First-principles data

Formula & Space group & System & Functional & Atomic spin population (Voronoi partitioning) [electrons] \\
\hline
monoclinic HfO2 & P21/c & Ti on Hf's site next to a vacancy of O, charge -2, spin 1, on the O site with 4 Hf at a mean 2.20 Å, about C1 symmetry, nucleus: Ti with 6 O at 2.13 to 2.29 Å, part of the defect and with the most spin & r2SCAN on HSE06 geometries & 1.514 \\